r²SCAN+D4 gives a neutral vacancy on the Cd sublattice (V_Cd) in CdCs₂S₂ (Ibam, no. 72) (supercell size: 50 atoms) a net spin moment of the cell of 2 μB and a largest spin moment on one atom of 0.273 μB.

r²SCAN+rVV10 gives Cu replacing Ge (Cu_Ge) (site 2 of 2) in Ge₃N₄ (germanium(IV) nitride) (P31c, no. 159) (1/12 substitution) a net spin moment of the cell of 3 μB and a largest spin moment on one atom of 0.852 μB.

DFT-HSE06 gives a neutral vacancy on the Al sublattice (V_Al) in AlGaN₄Sc₂ (I-4, no. 82) (supercell size: 32 atoms) (remark: doubtful: the k-mesh, or the interpolation on it, may be too coarse) a net spin moment of the cell of 0.500 μB and a largest spin moment on one atom of 0.093 μB.

BEEF-vdW gives Cu replacing Cr (Cu_Cr) in CrInPt₆ (P4/mmm, no. 123) (1/4 substitution) (remark: doubtful) a net spin moment of the cell of 7.14 μB.

r²SCAN+rVV10 predicts that Pt replacing Rh (Pt_Rh) in MnRh₂S₄ (I4₁/amd, no. 141) (1/8 substitution) (remark: doubtful) has a net spin moment of the cell of 0.192 μB and a largest spin moment on one atom of 4.127 μB.

DFT-PBEsol predicts that Te substituting for Br in NaCaClBr2 (Cmcm) (1 in 12) has a net spin moment of the cell of 1 μB and a largest spin moment on one atom of 0.571 μB.

MS0 gives Se replacing Br (Se_Br) in AsBr₂ClSr₃ (P4/mmm, no. 123) (1/8 substitution) (remark: doubtful) a net spin moment of the cell of 0.415 μB and a largest spin moment on one atom of 0.038 μB.

PBEsol+SOC predicts that a neutral Br-on-S antisite (Br_S) in Br₅Cs₂NbS (I4mm, no. 107) (supercell size: 36 atoms) has a net spin moment of the cell of 0.966 μB, a largest spin moment on one atom of 0.638 μB and a largest orbital moment on one atom, in size of 0.245 μB.

mBEEF predicts that Ga replacing Mn (Ga_Mn) in MnSe₄Y₂ (I4₁/amd, no. 141) (1/4 substitution) (remark: doubtful: the moment doesn't fit the electron count, so bands are partly filled on this k-mesh) has a net spin moment of the cell of 14.89 μB and a largest spin moment on one atom of 4.469 μB.

vdW-DF2 gives Co replacing Fe (Co_Fe) in cubic perovskite strontium ferrate(IV) (Pm-3m, no. 221) (1/8 substitution) (remark: doubtful) a net spin moment of the cell of 24.91 μB.

DFT-r2SCAN gives a neutral vacancy on the Ba sublattice (V_Ba) (10-fold site) in Ba₂NaNi₃O₆ (Fmmm, no. 69) (supercell size: 24 atoms) a net spin moment of the cell of 4 μB and a largest spin moment on one atom of 0.597 μB.

r²SCAN+D3(BJ) predicts that Sc replacing Mg (Sc_Mg) in I₄MgV (R-3m, no. 166) (1/4 substitution) has a net spin moment of the cell of 13 μB and a largest spin moment on one atom of 2.827 μB.

DFT-r2SCAN predicts that a neutral vacancy on the Si sublattice (V_Si) in Ge₂O₈SiSn (P2/m, no. 10) (supercell size: 48 atoms) has a net spin moment of the cell of 4 μB and a largest spin moment on one atom of 0.650 μB.

DFT-HSE06 predicts that a neutral As-on-Ga antisite (site 1 of 6) in Ga8As5Sb3 (Pmm2) (32-atom cell) (remark: doubtful) has a net spin moment of the cell of 0.250 μB and a largest spin moment on one atom of 0.038 μB.

HLE16 predicts that Ra replacing La (Ra_La) in FeLa₂LiO₆ (R-3, no. 148) (1/8 substitution) (remark: not the ground state) has a net spin moment of the cell of 13 μB and a largest spin moment on one atom of 2.815 μB.

DFT (LDA) gives a neutral vacancy on the F sublattice (V_F) in K₂IrF₆ (potassium hexafluoroiridate(IV)) (P-3m1, no. 164) (supercell size: 27 atoms) a net spin moment of the cell of 2 μB and a largest spin moment on one atom of 0.539 μB.